First-principles data

Compound  Symmetry  Case  Functional  Transition level above valence band (+1/0) [eV]  Transition level below conduction band (+1/0) [eV]
Y3Cu3Sb4  I-43d, No. 220  H interstitial defect  HSE  0.63  0.00
MnAlSi  I4mm, No. 107  H interstitial defect  r2SCAN with HSE06 band edges  1.45  0.60